Simulation summary

formula	system	method	remark	result
chlorine-passivated silicon (001) 2×1 surface having SB steps with rebonded edge atoms	reaction SiH4(g) + Cl* → SiH3* + HCl(g) (exchange with a surface group; the two bonds swap partners) at a surface Si atom that is rebonded to a step, 4.73 nm² surface cell	ωB97M-V//r2SCAN+rVV10	not checked against measurements	adsorption energy before reaction (negative if bound) -0.33 eV; reaction energy (from the separated reactants to the separated products) 0.61 eV; reaction energy (from the separated reactants to the adsorbed products, before desorption) 0.50 eV; desorption energy of the gaseous product 0.11 eV
α-cristobalite SiO₂(101) surface with 4.9 single silanols/nm²	etch step (*O)2GeF2 + HF(g) → (*O)GeF3 + *OH (HF breaking the Ge-O back bond; once the site has reacted with 1 HF; Ge in place of the reacting Si atom), 1.63 nm² surface cell	RPBE//r2SCAN+rVV10	not checked against measurements	adsorption energy before reaction (negative if bound) -0.32 eV; reaction energy (from the separated reactants to the product) 0.09 eV